First-principles data

When MoNbTa2P4 in P3m1, No. 156 (+1.5% biaxial strain in the (0001) plane) is calculated with DFT (PBEsol), the N(E) within ~0.2 eV of EF is 0.299 states/eV per atom, the strain energy is 5.841 meV per atom and the average of the two in-plane principal stresses (tension taken as positive) is 4.283 GPa. When PdNiZn2 in Pmmm is calculated with r2SCAN meta-GGA, the N(E) within ~0.2 eV of EF is 0.268 states/eV per atom and the Fermi velocity averaged over the Fermi surface is 8.142 10⁵ m/s. We ran PBE+D3 on A7 Sb (-1.2% biaxial strain in the (0001) plane) (remark: doubtful: the k-mesh, or the interpolation on it, may be too coarse) and found that its N(E) within ~0.2 eV of EF is 0.091 states/eV per atom. When SnHf in P213, No. 198 is calculated with WC, the N(E) within ~0.2 eV of EF is 0.840 states/eV per atom. When W2O5 in Cmmm, No. 65 (+1% biaxial strain in the (001) plane) is calculated with rev-vdW-DF2, the N(E) within ~0.2 eV of EF is 0.273 states/eV per atom, the strain energy is 3.923 meV per atom and the average of the two in-plane principal stresses (tension taken as positive) is 5.058 GPa. We ran DFT (PBE) on ScCsCl3 in P63/mmc, No. 194 (on the lattice of CsTiCl3) and found that its N(E) within ~0.2 eV of EF is 0.414 states/eV per atom. When LiMg7 in P-6m2, No. 187 (-1% biaxial strain in the (0001) plane) is calculated with PBE+D4, the N(E) within ~0.2 eV of EF is 0.389 states/eV per atom, the strain energy is 1.197 meV per atom and the average of the two in-plane principal stresses (tension taken as positive) is -0.836 GPa. We ran LAK on FePtPd6 in P4/mmm (on the lattice of FePtNi6) and found that its N(E) within ~0.2 eV of EF is 0.656 states/eV per atom, its spin polarization P close to the Fermi level is -38.44 % and its maximum atom-resolved spin moment is 3.249 Bohr magnetons. When Al5CuNbTi in P4/mmm, No. 123 (-2% biaxial strain in the (001) plane) is calculated with DFT (PBEsol), the N(E) within ~0.2 eV of EF is 0.652 states/eV per atom, the strain energy is 11.39 meV per atom and the average of the two in-plane principal stresses (tension taken as positive) is -6.194 GPa. We ran LDA (VWN) on W3GaN in Pm-3m and found that its N(E) within ~0.2 eV of EF is 0.486 states/eV per atom. When Nb4HfN5 in I4/mmm, No. 139 (at 6 GPa) is calculated with DFT (PBEsol), the N(E) within ~0.2 eV of EF is 0.370 states/eV per atom. When a freestanding sheet of TaAlSe2Te2 (-3% uniaxial strain along a shortest lattice vector) is calculated with DFT (PBE), the N(E) within ~0.2 eV of EF is 0.303 states/eV per atom and the uniaxial membrane stress (negative in compression) is -0.638 N/m.